Computed values

TiCu7 (space group Fm-3m), on the lattice of TiIr7 / HSE06 / density of electronic states g(E) within roughly 0.2 eV on either side of the Fermi level: 0.497 states/eV per atom / spin polarization P close to the Fermi level: 19.77 %
ordered In0.5Ga0.5Sb (space group P2/m, monoclinic), with the lattice vectors of InAuSb2 / PBEsol / density of electronic states g(E) within roughly 0.2 eV on either side of the Fermi level: 0.549 states/eV per atom
LaCo2Si (space group R-3m, rhombohedral) / HSE06 / density of electronic states g(E) within roughly 0.2 eV on either side of the Fermi level: 0.403 states/eV per atom / mean Fermi velocity ⟨v_F⟩: 4.462 10⁵ m/s / G_VRH: 37.05 GPa / Young's modulus E in the Hill approximation: 100.0 GPa / C11: 207.8 GPa / C12: 61.02 GPa
FeSi2 (space group P4/mmm), -2% uniaxial strain along [001] / LAK / density of electronic states g(E) within roughly 0.2 eV on either side of the Fermi level: 0.368 states/eV per atom / mean Fermi velocity ⟨v_F⟩: 2.628 10⁵ m/s / strain energy: 7.276 meV per atom / tension-positive uniaxial stress: -9.496 GPa
In2AlNSb2 (space group P3m1) / HSE06 / density of electronic states g(E) within roughly 0.2 eV on either side of the Fermi level: 0.126 states/eV per atom
CaMg2Ag2 (space group I4/mmm), +1% biaxial strain in the (100) plane / PBEsol / density of electronic states g(E) within roughly 0.2 eV on either side of the Fermi level: 0.496 states/eV per atom
LaTaC2 (space group R-3m, rhombohedral) / r2SCAN+SOC / density of electronic states g(E) within roughly 0.2 eV on either side of the Fermi level: 0.239 states/eV per atom / mean Fermi velocity ⟨v_F⟩: 4.358 10⁵ m/s
TiPt2S3Se3 (space group P3m1), -4.5% biaxial strain in the (0001) plane / TM / density of electronic states g(E) within roughly 0.2 eV on either side of the Fermi level: 0.099 states/eV per atom